DFT results

Al5As3Sb2 (C2), Te substituting for Sb, 1 in 6 by DFT (PBE) (remark: doubtful) => substitution energy E_sub 0.29 eV
KBi₂ (I4₁/amd), point defect Zr(K), +3.6% biaxial strain in the (001) plane, 1/8 doping by RPBE (remark: doubtful: it includes the strain energy of another functional's geometry) => substitution energy E_sub 2.96 eV
CsBi₂ (Fd-3m), point defect Sb(Bi), 1 out of 16 by DFT (PBEsol) => substitution energy E_sub 0.10 eV
Sr₃Sc₂Cu₂O₅S₂ (I4/mmm), point defect Se(S), 1 out of 4 by DFT (PBE) (remark: doubtful: it includes the strain energy of another functional's geometry) => substitution energy E_sub 0.07 eV
WSBr (F-43m), point defect Nb(W), 1 out of 8 by DFT (PBE) => substitution energy E_sub -1.24 eV
Hf₂NbTi₅Si₈ (Pmm2), point defect Y(Hf) (site 1 of 2), 1 out of 4 by PET-OMat-S (machine-learned potential) => substitution energy E_sub 0.21 eV
Na₄HgP₂ (R-3m), point defect As(P), 1 out of 8 by DFT (PBEsol) => substitution energy E_sub -0.10 eV
B2 NiAl, point defect Ga(Al), 1 out of 16 by DFT (PBE) => substitution energy E_sub 0.60 eV
zincblende GaAs, point defect Al(Ga), 1 out of 16 by DFT (PBE) (remark: doubtful) => substitution energy E_sub -0.26 eV
TiNbC₂ (R-3m), point defect P(C), 1 out of 14 by TPSS (remark: doubtful: it includes the strain energy of another functional's geometry) => substitution energy E_sub 1.21 eV
rutile-type RuO₂, point defect N(O), 1 out of 16 by MACE-MPA-0 (machine-learned potential) => substitution energy E_sub 2.71 eV
C₂As₂Te (P-3m1), point defect I(Te), 1 out of 7 by r2SCAN+D3(BJ) (remark: doubtful) => substitution energy E_sub 0.76 eV
ZrBeSi (P6₃/mmc), point defect Al(Si), 1 out of 8 by DFT-LDA (remark: doubtful: it includes the strain energy of another functional's geometry) => substitution energy E_sub 1.41 eV
PtPdTe₄ (P-3m1), point defect Se(Te) (next to 3 Pt), 1 out of 16 by DFT (PBEsol) => substitution energy E_sub 0.15 eV
SnSi₃C₄ (P3m1), point defect Ge(Si) (site 2 of 3), 1 out of 12 by DFT (PBE) (remark: doubtful: it includes the strain energy of another functional's geometry) => substitution energy E_sub 1.13 eV
Hf₂ZrSe₅Te (P3m1), point defect Sb(Te), 1 out of 4 by r2SCAN+rVV10 (remark: doubtful: it includes the strain energy of another functional's geometry) => substitution energy E_sub 1.56 eV
NaLiTaNbO6 (R3), K substituting for Na, 1 in 4 by DFT (PBEsol) (remark: doubtful: it includes the strain energy of another functional's geometry) => substitution energy E_sub 0.33 eV
SiSSe, point defect I(Se) in a sheet, 1 out of 12 by DFT (PBE) (remark: doubtful) => substitution energy E_sub 0.42 eV
GaAl₂P₃ (P1), point defect Sn(Al) (site 2 of 4), 1 out of 8 by PW91 (remark: doubtful: it includes the strain energy of another functional's geometry) => substitution energy E_sub 2.06 eV
GeSSe, point defect P(S) in a sheet, 1 out of 12 by DFT (PBEsol) (remark: doubtful) => substitution energy E_sub 1.51 eV
CdCr₂S₄ (I4₁/amd), point defect Bi(Cd), 1 out of 4 by BLYP (remark: doubtful: it includes the strain energy of another functional's geometry) => substitution energy E_sub 2.41 eV
CdZnO₂ (P-4m2), point defect Mg(Zn), 1 out of 8 by DFT (PBEsol) => substitution energy E_sub -2.39 eV
TaWS₄ (P-6m2), vanadium on the tantalum site, 1 out of 4 by PBE+D3(BJ) => substitution energy E_sub 0.51 eV
tausonite (SrTiO₃), point defect Zr(Ti), 1 out of 7 by SevenNet-l3i5 (machine-learned potential) => substitution energy E_sub -0.07 eV
hexagonal NiSe (P63/mmc), Al substituting for Ni, 1 in 16 by DFT (PBEsol) => substitution energy E_sub -0.46 eV
LaAl₆ (P4/nbm), point defect Zr(La), 1 out of 4 by DFT (PBE) (remark: doubtful: it includes the strain energy of another functional's geometry) => substitution energy E_sub 1.07 eV
Zn₂SSe (P-4m2), point defect Te(S), 1 out of 8 by DFT (PBE) => substitution energy E_sub 0.89 eV
BaScO₂I (C2/c), point defect S(I), 1 out of 6 by r2SCAN meta-GGA (remark: doubtful: it includes the strain energy of another functional's geometry) => substitution energy E_sub 2.45 eV
W2STe3 (P3m1), Sb substituting for S, 1 in 4 by DFT-LDA (remark: doubtful: it includes the strain energy of another functional's geometry) => substitution energy E_sub 2.36 eV
rock-salt HfC (Fm-3m), S substituting for C, 1 in 27 by DFT (PBEsol) => substitution energy E_sub -0.92 eV
SrMn2As2 (P-3m1), P substituting for As, 1 in 12 by MACE-MPA-0 (machine-learned potential) (remark: not the ground state) => substitution energy E_sub -0.39 eV
Cd₂Zn₂Se₃Te (Pmm2), point defect Sb(Se) (site 2 of 2), 1 out of 12 by r2SCAN meta-GGA (remark: doubtful: it includes the strain energy of another functional's geometry) => substitution energy E_sub 2.48 eV